HISS run on Au5Zn4Ge (P4/mmm) finished: computed electronic band gap = 0.00 eV